Calculations on Cs2IBr3 in Cm with PET-OMAD-S (machine-learned potential) yield a volume of 46.6 Å³ per atom.